Calculated properties

[r²SCAN+rVV10] bare, unpassivated (111) Cu2O, surface Cu atom (bonded to O, and to C of the adsorbate; 0.6 Å below the adsorbate-free surface's top heavy atom) beside reacted Hf(MeCp)2Me(OMe) (split into C13H17HfO (on O) and CH3 (on Cu)), coverage 0.81 per nm² (remark: another termination may be more stable; the surface is metastable, as it has a lower form; includes a rearrangement of the slab; other products may be lower): bonded Cu–O distance = 1.87 angstrom, d(Cu–C_ads) = 1.89 angstrom